compound & case & method & remark & out-of-plane electric field E$_z$ inside the film (negative if antiparallel to P) [MV/cm] \\
\hline
a shorted capacitor of tetragonal (P4mm) BaTiO3 (001) between Pt(001) electrodes & 17 cation planes thick, ending in BaO, at -3% biaxial strain, fcc Pt strained to fit the film, abrupt single-domain model & PBEsol on r2SCAN+rVV10 geometries & not checked against measurements & 0.8 \\
short-circuited RuO$_2$(100)/Hf$_{0.5}$Zr$_{0.5}$O$_2$(001)/RuO$_2$(100) capacitor with a polar Pca2_1 film and O-terminated electrodes & 8 cation planes thick, ordered alloy, rutile RuO2 strained to fit the film, abrupt single-domain model, polarization counted from cubic fluorite, with 1/2 N added for each outermost cation at its top interface, polarized toward the top interface & RPBE on r2SCAN+rVV10 geometries & not checked against measurements; sensitive to spin & -1.7 \\
short-circuited capacitor of tetragonal P4mm KNbO$_3$(001) with VN(001) electrodes & 17 cation planes thick, ending in KO, rock-salt VN strained to fit the film, started as one domain, polarity named as it started & PBEsol on r2SCAN+rVV10 geometries & not checked against measurements; the film split into two opposed domains, so its polarization and field are only means; carriers spilled into the film in r2SCAN+rVV10, so barriers and fields reflect a pinned band edge, not the interface; rough, as the potential in the film isn't linear & -0.1 \\
wurtzite Al$_{0.67}$Sc$_{0.33}$N(0001) capacitor with short-circuited Pt(111) electrodes & 8 cation planes thick, ordered alloy with zigzag chains of the rarer cation, fcc Pt strained to fit the film, single domain, with 1/3 O added for each outermost cation at its top interface, polarized toward the top interface & TASK on r2SCAN+rVV10 geometries & not checked against measurements; an interface reacted & -4.8 \\
a shorted capacitor of polar (Pca21) Hf0.5Zr0.5O2 (111) between Ru(0001) electrodes & 6 cation planes thick, ordered alloy, hcp Ru strained to fit the film, abrupt single-domain model, polarization counted from cubic fluorite, with Ta in place of the metal of the electrode's first plane at its top interface, polarized away from the top interface & LDA on r2SCAN+rVV10 geometries & not checked against measurements; an electrode reconstructed & 4.7 \\
ferroelectric o-phase (Pca21) Hf$_{0.5}$Zr$_{0.5}$O$_2$ (001) layer between two grounded W (110) contacts & 8 cation planes thick, ordered alloy, bcc W strained to fit the film, abrupt single-domain model, polarization counted from cubic fluorite, with 1/2 O removed and 1/2 N added for each outermost cation at its top interface, polarized toward the top interface & PBEsol on r2SCAN+rVV10 geometries & not checked against measurements & -1.1 \\
MFM capacitor at 0 V (ferroelectric: tetragonal P4mm PbZr$_{0.5}$Ti$_{0.5}$O$_3$ (001), both electrodes: Au (001)) & 16 cation planes thick, ending in (Zr,Ti)O2 below and PbO above, ordered alloy, fcc Au strained to fit the film, abrupt single-domain model, polarized away from the top interface & r2SCAN+rVV10 & not checked against measurements; sensitive to the k-mesh & -5.2 \\
a shorted capacitor of wurtzite Al0.67Sc0.33N (0001) between Ti-ended TiN(111) electrodes & 8 cation planes thick, ordered alloy with zigzag chains of the rarer cation, rock-salt TiN strained to fit the film, single domain, with 1/3 O added for each outermost cation at its top interface, polarized toward the top interface & LDA on r2SCAN+rVV10 geometries & not checked against measurements; the electrode is strained by up to 5.6% & 4.5 \\
wurtzite-type AlN(0001) layer contacted on both sides by grounded TaC(110) electrodes & 8-cation-layer monodomain film, abrupt interfaces, NaCl-type TaC strained to match & TASK on r2SCAN+rVV10 geometries & not checked against measurements; an electrode reconstructed & -0.5 \\
ferroelectric o-phase (Pca21) Hf$_{0.5}$Zr$_{0.5}$O$_2$ (001) layer between two grounded Mo (110) contacts & 8 cation planes thick, ordered alloy, bcc Mo strained to fit the film, abrupt single-domain model, polarization counted from cubic fluorite, with Zr in place of all the outermost cations at its top interface, polarized toward the top interface & RPBE on r2SCAN+rVV10 geometries & not checked against measurements & 2.9 \\
MFM capacitor at 0 V (ferroelectric: tetragonal P4mm KNbO$_3$ (001), both electrodes: Rh (001)) & film of 16 cation planes, NbO$_2$ (bottom) and KO (top) terminations, fcc Rh electrodes coherently strained to the film, sharp interfaces, monodomain, spontaneously switched from P down to P up & r2SCAN+rVV10 & not checked against measurements; a band edge is near the Fermi level in r2SCAN+rVV10, so carriers may spill into the film & -0.3 \\
wurtzite AlN(0001) capacitor with short-circuited Pt(111) electrodes & 8 cation planes thick, fcc Pt strained to fit the film, abrupt single-domain model, with 1 N removed and 1 O added for each outermost cation at its top interface, polarized toward the top interface & r2SCAN+rVV10 & not checked against measurements; an electrode reconstructed & -15.0 \\
short-circuited capacitor of tetragonal P4mm PbTiO$_3$ (001) between a SrO-terminated SrRuO$_3$(001) bottom electrode and an Au(001) top electrode & thickness 17 cation planes, TiO$_2$ ending, SrRuO$_3$ (cubic perovskite) and Au (fcc) strained to fit the film, abrupt monodomain, downward polarization & TASK on r2SCAN+rVV10 geometries & not checked against measurements; the top electrode is strained by up to 5.7%; sensitive to the k-mesh; carriers spilled into the film in r2SCAN+rVV10, so barriers and fields reflect a pinned band edge, not the interface & -4.6 \\
capacitor at V = 0 (film: wurtzite ZnO (0001), both electrodes: ZrN (111) with Zr termination) & slab spanning 8 cation planes, NaCl-structure ZrN constrained to the film's in-plane lattice, one domain & LDA on r2SCAN+rVV10 geometries & not checked against measurements; an interface reacted; sensitive to the k-mesh; a band edge is near the Fermi level in r2SCAN+rVV10, so carriers may spill into the film & -0.1 \\
shorted capacitor of wurtzite Al0.67Sc0.33N (0001) on Pt(111) and under Hf-ended HfN(111) & 8 cation planes thick, ordered alloy with zigzag chains of the rarer cation, fcc Pt and rock-salt HfN strained to fit the film, abrupt single-domain model, polarized away from the top interface & r2SCAN+rVV10 & not checked against measurements & 7.7 \\
MFM capacitor at 0 V (ferroelectric: tetragonal P4mm PbTiO$_3$ (001), both electrodes: Au (001)) & 17 cation planes thick, PbO-terminated, fcc Au electrodes strained to the film, abrupt single-domain model & LDA on r2SCAN+rVV10 geometries & not checked against measurements; the electrode is strained by up to 5.7%; a band edge may be pinned at the Fermi level & -3.1 \\